Calculations on SnSi5Ge5C [#6] with PBE (remark: doubtful: it includes the strain energy of another functional's geometry) yield an energy of mixing from SnSi5Ge6 and SnSi5C6 in the Pm structure of 196.6 meV/atom. Calculations on SnSi5Ge3C3 [#6] with GFN1-xTB (tight binding) (remark: doubtful: the cell and its end members may not have kept one structure) yield an energy of mixing from SnSi5Ge6 and SnSi5C6 in the Pm structure of 145.3 meV/atom.